First-principles data

r2SCAN+rVV10 run on zinc-blende GaSb (F-43m), Gd on Ga's site finished: Bader charge of the Gd atom (defect charge 0) = 1.52 e